Computed values

tetragonal intermetallic HfTiMoAg in P4mm was studied in HSE, where its V/N equals 17.8 Å^3/atom.